| compound | system | functional | Si-O distance at the transition state (a bond that the reaction forms) [Å] | O-H distance at the transition state (a bond that the reaction forms) [Å] | O-H distance at the transition state (a bond that the reaction breaks) [Å] | Si-O distance at the transition state (a bond that the reaction breaks) [Å] | lower bound on the transition state's imaginary frequency [cm-1] |
|---|---|---|---|---|---|---|---|
| F-terminated α-cristobalite SiO2(101) (4.9 F nm⁻²) | etch step (*O)3SiF + H2O(g) → (*O)2SiF(OH) + *OH (H2O breaking the Si-O back bond), lateral cell size: 1.63 nm² | r2SCAN+rVV10 | 1.76 | 1.25 | 1.17 | 1.88 | 992 |